Computed values

an unsupported (110) nanosheet comprising 6 cationic layers of t-HfO2 (P42/nmc) (indexed on a 3.6 × 3.6 × 5.2 Å cell, with 2 HCl taken up on each face per 26 Å² cell) was studied in r2SCAN+rVV10 (remark: not checked against measurements; it may have no barrier to the lower form; the bare film was held to its symmetry; sensitive to the arrangement of H; only metastable), where its ΔIP vs. bare film (bulk VBM reference, mean of both surfaces) equals 0.61 eV.